At the rev-vdW-DF2 level, Hf(HBr)(NH)Br* dissociation into Hf(NH)Br* and HBr* on the Hf/N-terminated HfN(100) surface (remark: freeing the products takes more than this barrier; a reactant or product has no intact minimum; further bonds break past the saddle) shows a r(Hf···Br) of the scissile bond in the transition structure of 3.75 Å, a magnitude of the imaginary vibrational wavenumber at the saddle point, slab kept rigid of 22 cm^-1, a transition-state net Bader charge of the adsorbate of -0.59 e and an E$_{ZPE}$(TS) − E$_{ZPE}$(IS) of -0.02 eV. At the PBEsol on HSE06 geometries level, a Ru dopant on an Al site in α-aluminum(III) oxide (q = -2, S = 1/2, approximately C1 symmetry) (remark: this charge is never the stable one) shows an integrated spin density summed over all Al sites of 0.03 electrons, an integrated spin density summed over all O sites of 0.24 electrons and an integrated spin density summed over all Ru sites of 0.73 electrons.